Computed values

| formula | symmetry | system | theory | remark | result |
|---|---|---|---|---|---|
| SrSn$_2$As$_2$ (11-20) surface | R-3m | slab thickness = 8.4 Å | DFT (LDA) | - | ionization potential (IP) 4.09 eV |
| InI2 | - | (001) film, about 11 Å thick, with Cl for the outermost I | HSE12 | - | ionization potential (IP) 6.76 eV |
| Co2ZnSi | - | (110) film, about 11 Å thick (on the ordered crystal's own axes), with Fe for the outermost Co | DFT-r2SCAN | doubtful | work function 4.62 eV |
| Sc$_3$NiAl$_3$Si$_2$ | - | (10-10)-oriented film, roughly 11 angstroms thick, using the ordered phase's crystallographic axes, outermost scandium atoms replaced by magnesium | DFT-PBEsol | - | DOS within ~0.2 eV of E$_F$ 0.464 states/eV per atom |